First-principles data

Crystal  Symmetry  Functional  Theoretical Eg [eV]
Li₃TaS₄  P-43m  SOGGA  3.18